Ni8IrAl8Si2 in R-3m by r2SCAN => G 83 GPa, modulus of elasticity 215 GPa